At the HSE06 ΔSCF on r2SCAN+rVV10 geometries level, a surface Si atom (bonded to 3 N, and to C of the adsorbate; 0.2 Å below the adsorbate-free surface's top heavy atom; one of 3 alike) beside reacted AlEt3 (split into Al (on N) and 3 × C2H5 (on Si)) on bare (0001) β-Si3N4 (coverage 0.67 per nm²) (remark: its lab check passed, but had no case like this; the surface is metastable, as it has a lower form; other products may be lower) shows a Si 2p3/2 BE (vs. E_vac of the adsorbate-free surface, one-point calibration to experiment) of 107.00 eV and a Si 2p3/2 CLS relative to the substrate component of 0.18 eV.

At the HSEsol level, the complex formed by a vanadium substitutional on Si and a Sc substitutional on Si in 4H-silicon carbide in P63mc (in its lowest form at each charge) (remark: its two charges lie on unlike sites or axes; not checked against measurements) shows a (0/-) thermodynamic transition level above the valence band edge of 1.72 eV, a linear pressure coefficient of ε(0/-1) − E_VBM of 13 meV/GPa and a ∂(E_CBM − ε(0/-1))/∂P of -11 meV/GPa.

At the DD-PBE0 on HSE06 geometries level, S on O's site next to a vacancy of O in monoclinic HfO2 in P21/c (charge +1, spin 1/2, on the O site with 3 Hf at a mean 2.08 Å and the O site with 3 Hf at a mean 2.08 Å, about C1 symmetry, nucleus: Hf with 6 O at 2.03 to 2.24 Å and 1 S at 3.24 Å, 3.43 Å from the atom with the most spin) shows a Voronoi spin population of the atom of 0.212 electrons.

At the DD-PBE0 on HSE06 geometries level, Si on Zr's site next to Si on Zr's site in monoclinic ZrO2 in P21/c (charge -1, spin 1/2, about C1 symmetry, nucleus: Si with 4 O at 1.64 to 1.67 Å, part of the defect, 5.87 Å from the atom with the most spin) (remark: this charge is never the stable one; the isotropic part lacks core polarization) shows an isotropic hyperfine constant a(²⁹Si) of 0.03 MHz and a ²⁹Si anisotropic hyperfine parameter b (with A∥ = a + 2b) of -0.05 MHz.